DFT results

According to scalar-relativistic r2SCAN, the V + Os system (two neutral atoms in free space) (lowest electronic state found, the interaction energy over the bare nuclei's repulsion) (remark: not checked against measurements) has a screening function at an interatomic distance of 0.7 Å of 0.0188, a screening function at an interatomic distance of 0.8 Å of 0.0120 and a screening function at an interatomic distance of 0.9 Å of 0.00776.
At the rev-vdW-DF2 level, atomic Cl adsorbed on Ni/Si-terminated NiSi(111) precovered with 6.9 Cl per nm² (1.16 nm² cell) (remark: the layer rearranges into a higher form than its reference, and a lower one may exist) shows a minimum bond length from adsorbed-species chlorine to surface silicon of 2.07 angstrom.
According to DFT-r2SCAN, a Ga atom (with a share of the trapped electrons; neighbours O at 1.96, 1.96 and 1.96 Å; nearest metal In at 2.67 Å; 1.53 Å from the defect) at an O vacancy holding one H (charge -1; as H on metal; the missing O was bonded to 1 In and 2 Ga; nearest metals Ga at 1.5 Å, In at 1.6 Å, Ga at 2.3 Å, Ga at 3.3 Å and Zn at 3.6 Å) in amorphous indium gallium zinc oxide with an atomic ratio of In:Ga:Zn = 1:4:1 (remark: a learned potential made the glass; metals trap two of the electrons, and in HSE06 such forms are almost never as stable as charge +1) has an additional s electron count in the atom's sphere compared with its defect-free value of 0.12.
According to scalar-relativistic r2SCAN, the F + Te system (two neutral atoms in free space) (lowest electronic state found, head-on collision, by centre-of-mass energy) (remark: not checked against measurements) has an internuclear separation at closest approach for E = 1 eV of 1.492 angstrom, an internuclear separation at closest approach for E = 3 eV of 1.440 angstrom, an internuclear separation at closest approach for E = 10 eV of 1.323 angstrom, an internuclear separation at closest approach for E = 30 eV of 1.163 angstrom, an internuclear separation at closest approach for E = 100 eV of 0.944 angstrom and an internuclear separation at closest approach for E = 300 eV of 0.710 angstrom.
At the rev-vdW-DF2 level, the band of the antisymmetric Si-H stretch of SiH2 bonded to Ge and Si (one mode per cell) at the reacting site after the step Si2H6(g) → Si2H5* + H* (at neighbouring atoms of two dimers in one row (bare Ge and bare Ge)) on clean Ge(001)-2×1 (2.6 nm² cell) (remark: the product may have lower forms) shows a d_avg of the bonds involved in the stretching mode of 1.498 angstrom.
According to r2SCAN+rVV10, a gain peak (mostly the O-H stretch of hydrogen-bonded OH bonded to Si) in the infrared difference spectrum (after less before, reacting groups only, field normal to the surface, 20 cm-1 line width) of the step Hf-O-H* + ZrCl4 → Hf-O-ZrCl3* + HCl (earlier: HfCl4 binds at O-H and loses Cl as HCl, then H2O replaces the grafted group's Cl with OH, releasing HCl (three times)) on (101) surface of α-cristobalite SiO2 with 4.9 Q³ silanols/nm² (1.6 nm² cell) (remark: not checked against measurements; the product may have lower forms) has an increase in infrared intensity per cell (equivalent single line of the same height) of 140 km/mol.
According to DD-r2SCAN, an arsenic monovacancy in AlAs (in its lowest form at each charge) (remark: not checked against measurements) has a charge-state +1 relaxation volume, Fermi level pinned to the valence band edge of -11.0 Å3, a ΔV_rel (q = +1, EF = EC) of -13.9 Å3, a sensitivity of the defect formation energy to biaxial tensile strain in the (001) plane, charge state +1, electron chemical potential at the VBM of 56 meV/% and a rate of change of formation energy with axial tensile strain, stress applied along [110] only, charge +1, electron chemical potential at the valence band maximum of 28 meV/%.
According to transition-state theory on HSE06-D3(BJ)//r2SCAN+rVV10, benzoic acid adsorbed on amorphous HfO2 with 6.7 OH per nm² (1.19 nm² cell, gas at 10 Pa) (remark: not checked against measurements; one patch of a glass that a learned potential made) has a log10 of the equilibrium fractional coverage of the molecular (non-dissociated) precursor state at 250 °C, ignoring its reactions of 0.0.
According to DFT-PBEsol, Ruddlesden-Popper Sr2HfO4 ((001) film at 0% biaxial strain, space group P42/ncm, the ideal Ruddlesden-Popper cell's axes a ≤ b) (remark: not checked against measurements) has a lattice parameter along the a axis of 4.111 angstrom, a cell parameter along the b axis of 4.111 angstrom, a c lattice parameter of 12.450 angstrom, a V/f.u. of 105.20 Å3 and an average bond angle at the anions bridging octahedra of 170.1 deg.
At the r2SCAN+rVV10 level, wurtzite Ga0.75Sc0.25N with 8.33% In on the cation sublattice (stress-free, one quasi-random Ga32Sc12In4N48 cell) shows a mean Born effective charge of Ga, ⊥ c of 2.70 e, an average Born effective charge of Ga along the c axis of 2.80 e, a mean Born effective charge of In, ⊥ c of 2.75 e, an average Born effective charge of In along the c axis of 2.93 e, a mean Born effective charge of Sc, ⊥ c of 3.01 e and an average Born effective charge of Sc along the c axis of 3.30 e.
According to DFT-HSE06, N on O's site in rutile SnO2 (space group P42/mnm) (charge +3, spin 1, about C1 symmetry, nucleus: N with 1 O at 1.27 Å and 1 Sn at 2.22 Å, part of the defect and with the most spin) (remark: this charge is never the stable one) has a ¹⁴N A-tensor eigenvalue of smallest magnitude of -7.42 MHz, a ¹⁴N A-tensor eigenvalue of intermediate magnitude of 39.4 MHz, a principal ¹⁴N hyperfine coupling constant of largest magnitude of 55.7 MHz and a core polarisation term of the ¹⁴N isotropic HFCC of -35.1 MHz.
At the rev-vdW-DF2//r2SCAN+rVV10 level, hexafluoroacetylacetone (enol) adsorbed on bare α-MoO3(010) (coverage 0.77 per nm², intact) (remark: not checked against measurements) shows a ΔE_ads (negative means binding) of -0.31 eV.
At the HSE06 on r2SCAN geometries level, an O atom (bonded to 2 In and 2 Zn; 3.12 Å from the defect) at interstitial H (charge -1; as a hydroxyl; nearest metals Zn at 2.5 Å, Ga at 2.7 Å, In at 2.9 Å, Ga at 3.3 Å and Ga at 3.6 Å) in amorphous InGaZnO4 with a low mass density of 5.24 g cm⁻³ (remark: such values missed their lab check; a learned potential made the glass; metals trap two of the electrons, and in HSE06 such forms are almost never as stable as charge +1; includes a lasting rearrangement of the glass) shows a ¹⁷O C_Q of 2.24 MHz.
According to DFT-r2SCAN, magnesium-doped tetragonal ZrO2 (space group P42/nmc) with Mg on 3.12% of its cation sites and compensating vacancies on 1.56% of its O sites (clamped to the polar phase's (001) plane at -2% biaxial strain, in its own lowest orientation, one quasi-random Zr31MgO63 cell) (remark: the same calculation in r2SCAN+rVV10 missed its lab check) has an average low-frequency dielectric constant at constant strain of 41.6, an out-of-plane static permittivity at fixed strain, fourfold axis in plane of 57.5, an ε_min^S (static, smallest principal value) of 19.0, an intermediate principal static dielectric constant at constant strain of 47.7 and a highest principal static relative permittivity at constant strain of 58.3.
At the DFT-HSE06 level, a magnesium-on-aluminum substitution in rhombohedral AlLaO3 (in its lowest form at each charge) (remark: rough, as the host's stress is far from linear; not checked against measurements) shows a linear pressure coefficient of ε(+1/0) − E_VBM of -6 meV/GPa and a ∂(E_CBM − ε(+1/0))/∂P of -3 meV/GPa.
At the PBE0-D3(BJ)//ωB97X-D3(BJ) level, the gas-phase dissociative ionization e⁻ + NbF4(NHMe) → NbF3(NHMe)⁺ + F + 2 e⁻ (remark: not checked against measurements) shows a thermodynamic threshold energy at 0 K of 12.35 eV.